First-principles data

r2SCAN+rVV10 predicts that a Br atom (in Br3Si; bonded to Si, and to Cu of the surface; one of 2 alike) of reacted SiBr4 (split into Br3Si (on Cu) and Br (on Cu)) on adsorbate-free Cu(111) (adsorbate coverage of 1.14 per nm²) (remark: other products may be lower) has an internuclear distance of the bromine-silicon bond of 2.32 Å, a bromine–copper bond distance to the surface of 2.86 Å and a height above the topmost non-hydrogen atom of the adsorbate-free surface of 2.8 Å. r2SCAN+rVV10 predicts that a Br atom (bonded to Si and Co of the surface) of reacted HBr (split into Br (on Co and Si) and H (on Co)) on adsorbate-free (111) surface of CoSi2 with Si/Co/Si as its top three atomic layers (adsorbate coverage of 0.91 per nm²) (remark: other products may be lower) has a bromine–silicon bond distance to the surface of 2.35 Å, a bromine–cobalt bond distance to the surface of 2.52 Å and a height above the topmost non-hydrogen atom of the adsorbate-free surface of 1.9 Å. r2SCAN+rVV10 gives a Br atom (bonded to Si of the surface; one of 2 alike) of reacted Br2 (split into 2 × Br (on Si)) on pristine p(2×2)-reconstructed Si(100) with buckled dimers (adsorbate coverage of 0.85 per nm²) (remark: other products may be lower) a bromine–silicon bond distance to the surface of 2.24 Å and a height above the topmost non-hydrogen atom of the adsorbate-free surface of 1.8 Å. r2SCAN+rVV10 predicts that a Br atom (bonded to Si of the surface) of reacted HBr (split into Br (on Si) and H (on Si)) on NiSi(010) (clean surface, Pnma indexing, b = shortest axis) (adsorbate coverage of 0.89 per nm²) (remark: the thin slab distorts; the surface is metastable, as it has a lower form; other products may be lower) has a bromine–silicon bond distance to the surface of 2.27 Å and a height above the topmost non-hydrogen atom of the adsorbate-free surface of 2.2 Å.